| crystal | symmetry | system | measured | functional | remark | result |
|---|---|---|---|---|---|---|
| SnZnO₃ | R32, No. 155 | point defect Fᵢ×, calculated in a cell of 40 atoms | - | r2SCAN meta-GGA | - | largest displacement of a host atom 0.275 Å |
| HgPb2Br4 | C2/m | neutral Pb vacancy, 35-atom cell | - | r2SCAN meta-GGA | - | mean outward relaxation of the nearest neighbours around the defect 0.053 Å; largest displacement of a host atom 2.102 Å |
| Ga₂Co₃Ge₂ | Immm, No. 71 | (100)-oriented surface, 7.8 Å thick | - | DFT (PBEsol) | - | electronic density of states near the Fermi level (within about 0.2 eV) 0.764 states/eV per atom |
| MoW₂Nb | Immm, No. 71 | - | - | r2SCAN meta-GGA | - | volume 16.3 Å³ per atom |
| Au₂Ta₃ | I4/mmm, No. 139 | (001)-oriented surface, 22.8 Å thick | - | r2SCAN meta-GGA | - | mean NN distance 2.830 Å; slab thickness between the outermost nuclei 21.47 Å; separation of the closest pair of atoms 2.821 Å |
| RhMg₂Ca | Pnma, No. 62 | point defect V_Ca×, calculated in a cell of 32 atoms | - | r²SCAN+SOC | - | electronic density of states near the Fermi level (within about 0.4 eV) 0.441 states/eV per atom |
| RuYP | P6̄2m, No. 189 | point defect V_P× (next to 3 Ru and 6 Y), calculated in a cell of 27 atoms | - | DFT (PBEsol) | - | electronic density of states near the Fermi level (within about 0.4 eV) 0.492 states/eV per atom |
| BaO₆Br₂ | C2/c, No. 15 | point defect V_O× (site 2 of 3), relative to the pure elements, supercell of 36 atoms | - | vdW-DF-cx | doubtful: it includes the strain energy of another functional's geometry | formation energy E_f 0.71 eV |
| In₆PtSr₂ | P3̄m1, No. 164 | - | - | HSE06 hybrid DFT | doubtful: it includes the strain energy of another functional's geometry | enthalpy of formation -0.48 eV atom⁻¹ |
| NiTi₂ | Cmcm, No. 63 | (110)-oriented surface, 8.5 Å thick | - | HSE06 hybrid DFT | - | WF 3.89 eV |
| monoclinic TaLaO₄ | - | point defect Nb_Ta, on 1 of 4 sublattice sites | - | rMS-RPBEl | doubtful: it includes the strain energy of another functional's geometry | energy of substitution 0.48 eV |
| TlRbI₂ | R3̄m, No. 166 | point defect Pb_Tl, on 1 of 7 sublattice sites | - | mBEEF | - | total magnetic moment per cell 0.994 Bohr magnetons; largest on-site spin moment 0.304 Bohr magnetons |
| ZrMgSb₂ | P3̄m1, No. 164 | (101̄0)-oriented surface, 10.6 Å thick | - | HSE06 hybrid DFT | doubtful: this k-mesh is coarse for a metal | WF 4.81 eV |
| Ga4Al2N3As3 | R3 | - | - | SevenNet-l3i5 (machine-learned potential) | - | volume 16.8 Å³ per atom |
| Mo₂WTaSe₈ | P6̄m2, No. 187 | point defect Hf_Mo, on 1 of 6 sublattice sites | - | DFT (PBEsol) | - | electronic density of states near the Fermi level (within about 0.4 eV) 0.349 states/eV per atom |
| V3Mo | Cmcm | (010) surface, 4.2 Å film | - | HSE06 hybrid DFT | - | WF 4.50 eV |
| BaLiBiTe3 | P21/m | - | - | HSE06 hybrid DFT | - | calculated bandgap 1.76 eV |
| PdMnO₄ | C2/m, No. 12 | point defect V_O× (next to 2 Mn and 1 Pd), calculated in a cell of 36 atoms | - | RS-DDH | not the ground state | calculated largest spacing between adjacent energy levels near the Fermi level 1.310 eV; calculated energy of the lowest unoccupied state relative to the highest occupied state 1.310 eV; total magnetic moment per cell 18 Bohr magnetons; largest on-site spin moment 2.881 Bohr magnetons |
| Au4Cu2LiZn2 | C2/m | - | - | PET-OMAD-S (machine-learned potential) | - | volume 14.4 Å³ per atom |
| MoTiHf₂N₂ | Amm2, No. 38 | - | - | TM | doubtful: it includes the strain energy of another functional's geometry | enthalpy of formation -1.13 eV atom⁻¹ |
| Sn₂HfSiO₈ | Immm, No. 71 | point defect V_Sn×, calculated in a cell of 24 atoms | - | r2SCAN meta-GGA | - | mean outward relaxation of the nearest neighbours around the defect 0.172 Å; largest displacement of a host atom 0.287 Å |
| beta-Si₃N₄ | - | point defect V_N× (site 1 of 2), calculated in a cell of 28 atoms | undoped Si3N4 (amorphous): band gap = 5.0 eV (298 K) | DFT (PBEsol) | - | calculated largest spacing between adjacent energy levels near the Fermi level 2.282 eV; calculated energy of the lowest unoccupied state relative to the highest occupied state 0.000 eV |
| B₂CS | I4̄2d, No. 122 | (110)-oriented surface, 7.3 Å thick | - | HSE06 hybrid DFT | - | mean NN distance 1.636 Å; slab thickness between the outermost nuclei 6.238 Å; separation of the closest pair of atoms 1.459 Å |
| Li₃PO₄ | I4̄2m, No. 121 | - | - | PBEsol+D3(BJ) | - | CBM effective mass 0.62 m0 |